{"formula": "4H-SiC", "case": "chlorine incorporated on the carbon sublattice complexed with magnesium incorporated on the silicon sublattice, 4H structure, charge state 0, defect point group C1", "xc": "HSE06 at r2SCAN's lattice", "average distance between the defect Mg atom and 3 neighboring C atoms [Å]": 2.021}